DFT results

* water attack on cluster-modeled GaP (Ga(OH)2(H2O)-PH2) with Ga-P bond rupture in aqueous solution, no further explicit waters, etchant at 1 mol/L, hydrolysis: r2SCAN-D4/SMD//B3LYP-D4 (remark: this method missed its lab check; the change with temperature is unreliable; the metal has fewer neighbors than in many solids, so may react far more easily than its film; the metal may hold too few waters; ωB97M-V's barriers on metals are below measured ones) log10 of the Eyring rate per bond in s⁻¹ (80 °C, in pure water) 2.8, log10 of the Eyring rate per bond in s⁻¹ (160 °C, in pure water) 3.7
* amorphous In-Ga-Zn oxide (In:Ga:Zn = 1:3:2), Ga atom (with a share of the trapped electrons; neighbours O at 1.86, 1.97, 1.99 and 1.99 Å; nearest metal In at 2.78 Å; 1.85 Å from the defect) at an O vacancy (charge 0; the missing O was bonded to 2 In and 1 Ga; nearest metals In at 1.6 Å, Ga at 1.9 Å, In at 2.0 Å, Ga at 3.2 Å and Ga at 3.2 Å): LAK on r2SCAN geometries (remark: such values missed their lab check; a learned potential made the glass; the sign means little, as η is near 1) quadrupole coupling C_Q of ⁷¹Ga 5.7 MHz, field-gradient asymmetry η 0.76
* the reaction Ir(acac)(CO)2* → Ir(CH3C(O)CC(CH3)O)(CO)2* + H* on Ir(111) precovered with 7.4 O per nm², 1.61 nm² cell, acac: acetylacetonate: harmonic transition-state theory on r2SCAN+rVV10//rev-vdW-DF2 (remark: the same calculation in rev-vdW-DF2 missed its lab check on clean surfaces' barriers; may be too fast, as any rise to the separated fragments isn't counted) log10 of the forward rate constant in s⁻¹ (200 °C) 2.3, log10 of the forward rate constant in s⁻¹ (300 °C) 4.1, log10 of the forward rate constant in s⁻¹ (400 °C) 5.3, log10 of the reaction probability per collision from the gas (300 °C, if the layer doesn't block it) 0.0
* near-interface Si dangling bond with three N back-bonds at Si3N4 on both polar faces of GaN, 1.0 Å into the amorphous Si3N4 from interface 2, the N face, (000-1), of GaN against Si3N4, total charge 0, reaction: Si-H + H′2 → Si-H′ + HH′: HISS + transition-state theory with a kT/h prefactor (remark: one path at one site in one model; not checked against measurements) log10 of the zero-point-corrected forward rate per second (at 125 °C) -11.9, log10 of the zero-point-corrected forward rate per second (at 400 °C) -1.5, log10 of the zero-point-corrected reverse rate per second (at 125 °C) -20.9, log10 of the zero-point-corrected reverse rate per second (at 400 °C) -6.8
* H-passivated Si(100)-2×1 (one H on every dimer atom) after H-to-F exchange at an areal density of 5.1 nm⁻², recoil ejection of F from the surface, momentum imparted along the outward normal to the topmost atom, F, held to the surface by 1 F-Si bond, 1.18 nm² surface cell at 0 K: r2SCAN+rVV10 on r2SCAN geometries (remark: the same calculation in r2SCAN missed its lab check on differences between elements' cohesive energies) frozen-atom removal energy (to take neutral F far away with every atom frozen) 5.78 eV
* amorphous InGaZnO4 of low density (4.75 g/cm³), O atom (bonded to 1 In, 1 Ga and 1 Zn at 1.82 to 2.05 Å), defect-free, quenched sample 6: LAK on r2SCAN geometries (remark: such values missed their lab check; a learned potential made the glass) quadrupole coupling C_Q of ¹⁷O 3.90 MHz
* bare C54-TiSi2(001), F atom (bonded to Ti of the surface; one of 2 alike) of reacted NF3 (split into N (on Si and Ti), F (on Si) and 2 × F (on Ti)), coverage 0.64 per nm²: RPBE ΔSCF on r2SCAN+rVV10 geometries (remark: its lab check passed, but had no case like this; the thin slab distorts; the surface is metastable, as it has a lower form; other products may be lower) core-level F 1s binding energy (from the Fermi level, calibrated to one measured line) 683.65 eV
* amorphous 5:1:3 indium-gallium-zinc oxide, O atom (bonded to 2 In, 1 Ga and 1 Zn; 2.86 Å from the defect) (the higher in shift of 2 such) at an O vacancy holding one H (charge +1; as H on metal; the missing O was bonded to 2 In and 1 Zn; nearest metals In at 2.1 Å, In at 2.1 Å, Zn at 2.2 Å, In at 3.2 Å and Zn at 3.2 Å): r²SCAN (remark: not checked against measurements; a learned potential made the glass; without the cell's charged background, about 0.2 eV higher per unit of positive charge; with the core hole its sign may differ) initial-state O 1s binding-energy shift (relative to its element's mean in the defect-free film) 0.86 eV, initial-state O 1s binding-energy shift (relative to the same atom without the defect) 0.14 eV
* titanium segregated at the Mo(110)∥Si-terminated 3C-SiC(111) coincidence interface, substitutional at the Mo site under greatest compression, 0.84 nm² per solute, 6:5 supercell matching, rotation 19.5°, in-plane strain in SiC of 2.3% and 0.2%: r²SCAN (remark: not checked against measurements; an idealized interface, with no sites tried inside the SiC) segregation energy from a substitutional site in bulk Mo (negative if bound) 0.29 eV
* monoclinic HfO2, H_i-In_Hf complex, charge 0, atom: O with 2 Hf at 2.01 to 2.03 Å and 1 In at 2.23 Å, 2.2 Å from the defect: r²SCAN Bader charge of O (ground state) -1.29 e, change in the Bader charge of O (from the perfect crystal) 0.00 e
* amorphous Ga-Zn-O with Ga:Zn = 5:1, O atom (bonded to 3 Ga; to 4 Ga without the defect; 2.34 Å from the defect) at an O vacancy holding one H (charge +1; as H on metal; the missing O was bonded to 2 Ga and 2 Zn; nearest metals Ga at 1.9 Å, Zn at 2.0 Å, Zn at 2.3 Å, Ga at 2.4 Å and Ga at 3.2 Å): r²SCAN (remark: such values missed their lab check; a learned potential made the glass) quadrupole coupling C_Q of ¹⁷O 5.58 MHz, field-gradient asymmetry η 0.04
* InGaZnO4 (R3m) with Sb on 6.25% of the Zn sites (7.7×10²⁰ cm⁻³), crystal with Ga and Zn in separate layers, periodic array of neutral dopants, at the undoped r2SCAN lattice, site symmetry m, no spin-orbit coupling: TASK on r2SCAN geometries (remark: the same calculation in HSE06 missed its lab check) rise of the absorption edge (undoped host with as many electrons in rigid bands) 0.922 eV, optical effective mass (undoped host with as many electrons in rigid bands) 0.402 m_e, unscreened plasma energy (undoped host with as many electrons in rigid bands) 1.62 eV
* amorphous 2:2:1 indium-gallium-zinc oxide, O atom (neighbours In at 2.08 Å (which has 5 O), In at 2.13 Å (5 O), In at 2.13 Å (6 O)), sample 1, generated by quenching, no defect introduced, smeared by 1 eV, energy axis anchored to the peak position measured for ZnO: r2SCAN with half a core hole (remark: such values missed their lab check; a learned potential made the glass) onset of the O K-edge absorption (where the cross-section reaches 0.25 Mb) 530.82 eV, centroid of the O K-edge absorption (over 528 to 548 eV) 538.32 eV, peak energy of the O K-edge absorption (1st of 2 peaks) 532.6 eV, peak energy of the O K-edge absorption (2nd of 2 peaks) 537.6 eV
* reaction CH3C(CH2)CH2* → tmm* + H* on Al-terminated θ-CuAl2(001), tmm: trimethylenemethane: harmonic transition-state theory on RPBE//rev-vdW-DF2 log10 of the forward rate constant in s⁻¹ (200 °C) 4.3, log10 of the forward rate constant in s⁻¹ (300 °C) 5.9, log10 of the forward rate constant in s⁻¹ (400 °C) 7.0, log10 of the backward rate constant in s⁻¹ (300 °C, per site at unit coverages) 3.3
* aqueous-phase HCl attack that cleaves the Al–O bond of the Al-silicate model cluster Al(OH)2(H2O)-OSi(OH)3, microsolvated by 3 additional H2O, c(preassociated etchant) = 1 mol/L, entering ligand first adds to the metal center: PBE0-D3(BJ)/SMD//B3LYP-D4 (remark: this method missed its lab check; includes the metal's uptake of water; the metal may hold too few waters; forms with a further bridge, which can be much lower, were left out) Gibbs energy of the reactant complex relative to the separated reactants (25 °C) -35.0 kJ/mol, Gibbs energy of the first transition state relative to the separated reactants (Al-Cl forms, 25 °C) -18.1 kJ/mol, Gibbs energy of the first intermediate relative to the separated reactants (with the bond whole and a new group other than water on the metal, 25 °C) -35.4 kJ/mol, Gibbs energy of the second transition state relative to the separated reactants (H transfer, 25 °C) 4.3 kJ/mol, Gibbs energy of the second intermediate relative to the separated reactants (with the bond whole and a new group other than water on the metal, 25 °C) 1.6 kJ/mol, Gibbs energy of the third transition state relative to the separated reactants (Al-O breaks, 25 °C) 15.1 kJ/mol
* atomic N on the Si-terminated ZrSi2(021) surface, axes c < a < b, 1.6 N atoms/nm², most stable site: RPBE on rescaled rev-vdW-DF2 geometries (remark: the same calculation in rev-vdW-DF2 missed its lab check on pure metals) adsorption energy (N taken from gaseous NH3 minus 3/2 H2, negative if exothermic) 0.16 eV